Calculated properties

TM predicts that PtSiGe in P42/mmc (remark: doubtful: it includes the strain energy of another functional's geometry) has a total energy with respect to the P4/nmm-ordered phase of 39.32 meV per atom.